Calculated properties

MoW3Si8 [C2/m] by PBEsol -> E_f -0.49 eV per atom
Ti2NbVO8 [Cm], +2% biaxial strain in the (001) plane by PBEsol -> magnetization M 0.17 μB per atom
SnGe3Si2N8 [Pm], +1% biaxial strain in the (010) plane by HSE06@PBE -> calculated lowest direct band-gap energy E_dir 3.129 eV
Pb2GeSi [R3m] by PET-OMat-S (machine-learned potential) -> isotropic shear modulus μ (Hill approximation) 24.56 GPa, aggregate Young's modulus Y (VRH) 61.93 GPa, stiffness matrix element C11 80.48 GPa, stiffness matrix element C12 27.38 GPa, stiffness matrix element C13 22.25 GPa, stiffness matrix element C33 83.40 GPa
TaW2 [Fmmm], +0.75% biaxial strain in the (001) plane by r2SCAN -> calculated bandgap energy 0.00 eV
ZnMgO2 [P-4m2] by LDA (remark: doubtful) -> softest optical mode frequency at q = 0 (negative if unstable) 196.6 cm^-1
ZrSSe, sheet by HSE06@PBE -> calculated bandgap energy 1.65 eV
NiPd2Co [P2/m] by r2SCAN -> magnetization M 0.85 μB per atom